Simulation summary

When TaMn2Pt3 (P4/mmm) is calculated with DFT-r2SCAN (remark: metallic, and in good metals electrons carry most of the heat), the bulk over shear modulus is 1.95, the longitudinal sound speed is 4.61 km/s, the transverse sound speed is 2.54 km/s, the mean sound speed is 2.83 km/s, the Debye temperature is 341 K and the minimum lattice thermal conductivity is 0.88 W/(m K).